| compound | space group | system | theory | remark | result |
|---|---|---|---|---|---|
| monoclinic ZrO₂ | P2₁/c | Oᵢ-Ge_Zr associate, in its lowest form at each charge | hybrid DFT (HSE06) | not checked against measurements | lowest principal value of the elastic dipole tensor for q = -2, E_F = E_VBM (positive = expansive) -9.4 eV; middle principal elastic dipole moment at charge -2, Fermi level at VBM (sign convention: positive expands the crystal) -2.5 eV; largest eigenvalue of the defect force-dipole tensor at charge -2, with the Fermi level at the valence band edge (positive when the defect expands the lattice) 11.6 eV |
| hexagonal GaN | - | V_N-V_Ga associate, in its lowest form at each charge | DFT (r2SCAN) | not checked against measurements | lowest principal value of the elastic dipole tensor for q = -1, E_F = E_VBM (positive = expansive) -7.7 eV; middle principal elastic dipole moment at charge -1, Fermi level at VBM (sign convention: positive expands the crystal) -2.6 eV; largest eigenvalue of the defect force-dipole tensor at charge -1, with the Fermi level at the valence band edge (positive when the defect expands the lattice) 0.9 eV |
| 4H-SiC | P6₃mc | point defect Ru_Si, in its lowest form at each charge | hybrid DFT (HSE06) | not checked against measurements | lowest principal value of the elastic dipole tensor for q = -1, E_F = E_VBM (positive = expansive) 5.3 eV; middle principal elastic dipole moment at charge -1, Fermi level at VBM (sign convention: positive expands the crystal) 5.3 eV; largest eigenvalue of the defect force-dipole tensor at charge -1, with the Fermi level at the valence band edge (positive when the defect expands the lattice) 15.5 eV |
| Si2N2O | Cmc21 | vacancy of O, in its lowest form at each charge | DD-r²SCAN | the supercell may bias an open shell's anisotropy; not checked against measurements | lowest principal value of the elastic dipole tensor for q = -1, E_F = E_VBM (positive = expansive) -14.5 eV; middle principal elastic dipole moment at charge -1, Fermi level at VBM (sign convention: positive expands the crystal) -2.7 eV; largest eigenvalue of the defect force-dipole tensor at charge -1, with the Fermi level at the valence band edge (positive when the defect expands the lattice) -0.1 eV |
| cubic BAs | - | Hᵢ-V_B associate, in its lowest form at each charge | DD-r²SCAN | not checked against measurements | P_min (q = 0), lowest principal value of the elastic dipole tensor P_ij (P > 0 for expansion) 0.5 eV; intermediate eigenvalue of the elastic dipole tensor in charge state 0 (positive for lattice expansion) 0.5 eV; highest principal component of the elastic dipole tensor, P_max (charge state 0, positive for expansion of the host) 8.6 eV |
| zinc-blende Si₀.₅Ge₀.₅ | F4̄3m | Sb_Si-B_Ge associate, an ordered alloy, in its lowest form at each charge | DFT (r2SCAN) | not checked against measurements | P_min (q = 0), lowest principal value of the elastic dipole tensor P_ij (P > 0 for expansion) -4.8 eV; intermediate eigenvalue of the elastic dipole tensor in charge state 0 (positive for lattice expansion) -4.8 eV; highest principal component of the elastic dipole tensor, P_max (charge state 0, positive for expansion of the host) -3.0 eV |
| sapphire (Al₂O₃) | - | Hᵢ-Cl_O associate, in its lowest form at each charge | DD-r²SCAN | not checked against measurements | P_min (q = 0), lowest principal value of the elastic dipole tensor P_ij (P > 0 for expansion) 16.1 eV; intermediate eigenvalue of the elastic dipole tensor in charge state 0 (positive for lattice expansion) 30.2 eV; highest principal component of the elastic dipole tensor, P_max (charge state 0, positive for expansion of the host) 37.9 eV |
| monoclinic HfO2 | P21/c | La on Hf's site, in its lowest form at each charge | DD-r²SCAN | not checked against measurements | lowest principal value of the elastic dipole tensor for q = -1, E_F = E_VBM (positive = expansive) 13.6 eV; middle principal elastic dipole moment at charge -1, Fermi level at VBM (sign convention: positive expands the crystal) 20.5 eV; largest eigenvalue of the defect force-dipole tensor at charge -1, with the Fermi level at the valence band edge (positive when the defect expands the lattice) 26.4 eV |